Calculated properties

crystal & theory & remark & dielectric layer mass density [g/cm3] & insulator ε∞ \\
\hline
amorphous Al0.8Ti0.2O1.6 on GaN & DFT (r2SCAN) & a learned potential made the glass & 3.134 & 3.111 \\
a-Ca0.6Sr0.4O on GaN & DFT (r2SCAN) & a learned potential made the glass & 3.573 & 3.363 \\
amorphous Al1O1.09N0.27 on 4H-SiC & DFT (r2SCAN) & a learned potential made the glass & 2.942 & 2.980 \\
a-Ti0.9Zn0.1O1.9 on GaN & DFT (r2SCAN) & a learned potential made the glass & 3.415 & 4.506 \\
a-Al0.8Ta0.2O1.7 on Ge & DFT (r2SCAN) & a learned potential made the glass; this method failed its lab check & 4.182 & 2.951 \\
a-Sc0.7Mg0.3O0.82N0.35 on GaN & DFT (r2SCAN) & a learned potential made the glass & 3.471 & 4.699 \\
amorphous Ti0.8Si0.2O2 on 4H-SiC & DFT (r2SCAN) & a learned potential made the glass & 2.712 & 3.551 \\
a-Ti0.7Ga0.3O1.85 on Si & DFT (r2SCAN) & a learned potential made the glass; this method failed its lab check & 3.751 & 4.312 \\
a-Nb2Si2O9 on 4H-SiC & DFT (r2SCAN) & a learned potential made the glass & 3.014 & 2.962 \\
amorphous Ba0.9Mg0.1O1 on GaN & DFT (r2SCAN) & a learned potential made the glass & 5.162 & 3.687 \\
a-Al0.9Ta0.1O1.16N0.29 on monolayer WS2 & DFT (r2SCAN) & a learned potential made the glass; this method failed its lab check & 3.851 & 3.274 \\
a-Ti0.9Ta0.1O2.05 on 4H-SiC & DFT (r2SCAN) & a learned potential made the glass & 3.659 & 4.403 \\
a-Sr0.8In0.2O1.1 on 4H-SiC & DFT (r2SCAN) & a learned potential made the glass & 4.669 & 3.442 \\
a-Al0.9Hf0.1O1.55 on InGaAs2 & DFT (r2SCAN) & a learned potential made the glass; this method failed its lab check & 3.883 & 2.891 \\
a-BaO on InGaAs2 & DFT (r2SCAN) & a learned potential made the glass; this method failed its lab check & 5.281 & 3.736 \\
a-Sc0.9Ca0.1O1.45 on GaN & DFT (r2SCAN) & a learned potential made the glass & 3.624 & 4.092 \\
a-ScO1.09N0.27 on 3C-SiC & DFT (r2SCAN) & a learned potential made the glass; this method failed its lab check & 3.675 & 4.837 \\
amorphous Sr0.9Mg0.1O1 on GaN & DFT (r2SCAN) & a learned potential made the glass & 4.232 & 3.309 \\
a-Ti0.8La0.2O1.9 on 4H-SiC & DFT (r2SCAN) & a learned potential made the glass & 4.025 & 4.558 \\
a-Al0.9Er0.1O1.5 on GaN & DFT (r2SCAN) & a learned potential made the glass & 3.736 & 2.818 \\
amorphous Al0.8Lu0.2O1.5 on Si & DFT (r2SCAN) & a learned potential made the glass; this method failed its lab check & 4.456 & 2.887 \\
a-Al0.8Ta0.2O1.7 on monolayer WS2 & DFT (r2SCAN) & a learned potential made the glass; this method failed its lab check & 4.182 & 2.951 \\
a-Sc2O3 on Ga2AsP & DFT (r2SCAN) & a learned potential made the glass; this method failed its lab check & 3.718 & 4.258 \\
a-Ti0.8Ca0.2O1.8 on Si & DFT (r2SCAN) & a learned potential made the glass; this method failed its lab check & 3.295 & 4.265 \\
a-AlO1.29N0.14 on monolayer MoS2 & DFT (r2SCAN) & a learned potential made the glass; this method failed its lab check & 3.122 & 2.936 \\
a-AlO1.29N0.14 on 4H-SiC & DFT (r2SCAN) & a learned potential made the glass & 3.122 & 2.936 \\
amorphous Sr0.9Ta0.1O1.15 on 4H-SiC & DFT (r2SCAN) & a learned potential made the glass & 4.654 & 3.322 \\
a-Nb0.8Si0.2O2.4 on Si & DFT (r2SCAN) & a learned potential made the glass; this method failed its lab check & 3.516 & 3.678 \\
a-Sr0.9Hf0.1O1.1 on Ge & DFT (r2SCAN) & a learned potential made the glass; this method failed its lab check & 4.689 & 3.300 \\
a-Al0.9Mg0.1O1.45 on Ge & DFT (r2SCAN) & a learned potential made the glass; this method failed its lab check & 3.007 & 2.719 \\
a-AlN on monolayer WSe2 & DFT (r2SCAN) & a learned potential made the glass; this method failed its lab check & 2.978 & 4.407 \\
a-AlN on Si & DFT (r2SCAN) & a learned potential made the glass; this method failed its lab check & 2.978 & 4.407 \\